{"compound": "trigonal Ga2AlN2P", "space_group": "No. 156", "method": "r2SCAN meta-GGA", "D(E) averaged from about 0.4 eV below to about 0.4 eV above EF [states/eV per atom]": 0.051}
{"compound": "orthorhombic Mg2Y4Ni2CuAg", "space_group": "No. 38", "method": "DFT (PBEsol)", "D(E) averaged from about 0.4 eV below to about 0.4 eV above EF [states/eV per atom]": 0.765, "formation energy referenced to the Cmmm phases of MgY2NiAg and MgY2NiCu [meV per atom]": 2.905}
{"compound": "tetragonal Li2FeTe2", "space_group": "No. 115", "system": "W-on-Fe substitution, dopant: W, 25%", "method": "revPBE", "remark": "not the ground state", "D(E) averaged from about 0.4 eV below to about 0.4 eV above EF [states/eV per atom]": 0.509, "DOS spin polarization near EF [%]": -95.77, "net magnetic moment of the simulation cell (spin only) [μ_B]": 8, "maximum atom-resolved spin moment [μ_B]": 3.163}
{"compound": "Sn9Si", "space_group": "R3m", "system": "Al substituting for Sn (site 1 of 9), 3.7% Al", "method": "PBE+D3(BJ)", "remark": "doubtful", "D(E) averaged from about 0.4 eV below to about 0.4 eV above EF [states/eV per atom]": 0.138}